First-principles data

Q: What does HSE06 hybrid DFT give for the H interstitial near the SiO2/Si(001) interface (model 2) (1.1 Å into the Si from interface 1, bonded to 2 Si at charge +1, bonded to 1 Si at charge -1) (remark: one site in one model; a metastable level; includes a wider rearrangement of the stack; its depth differs with its charge; this method missed its lab check)?
A: The energy of the 0/-1 charge transition level above the valence-band maximum of silicon is 0.68 eV, the (0/-1) charge transition level below the CBM of Si is 0.45 eV, the defect level (0/-1) above EV of a-SiO2 is 4.44 eV and the CTL (0/-1) depth below the a-SiO2 CBM is 3.03 eV.

Q: What does TASK give for interstitial Si near the interface of HfO2/SiO2 on Si(001) (2.6 Å into the amorphous SiO2 from interface 1, the upper (001) face of Si against SiO2, bonded to 2 O at charge +2, bonded to 1 O + 2 Si at charge -2) (remark: one site in one model; one charge is only metastable; its depth differs with its charge; the same calculation in HSE06 missed its lab check)?
A: The energy of the +2/+1 charge transition level above the valence-band maximum of silicon is -0.47 eV.

Q: What does HSE06 hybrid DFT give for a regular Si-Si bond with an added O atom near the Si4O5N2/Si(001) interface (0.1 Å deep in a-Si4O5N2, measured from interface 2) (remark: one site in one model; a metastable level; this method missed its lab check)?
A: The energy of the +2/+1 charge transition level above the valence-band maximum of silicon is 0.09 eV.